Calculated properties

crystal & case & theory & remark & net reaction energy with reactants and products at infinite separation [eV] \\
\hline
amorphous HfO₂ film surface with an areal OH density of 6.7/nm² & reaction O-H* + HfCpCl3 → O-Hf(C5H5)Cl2* + HCl (HfCpCl3 = trichloro(cyclopentadienyl)hafnium) at a full inhibitor layer of aniline (bound by aniline + OH* → C6H6N* + H2O; 4.2 per nm²), less one molecule per cell,, lateral cell area: 1.19 nm² & optB88-vdW//r2SCAN+rVV10 & not checked against measurements; one patch of a glass that a learned potential made; other bonds change too & 0.26 \\